crystal & symmetry & functional & enthalpy of formation [eV atom⁻¹] \\
\hline
MgZn₂Se₃ (magnesium zinc selenide) & P3m1, no. 156 & DFT-PBE & -0.9 \\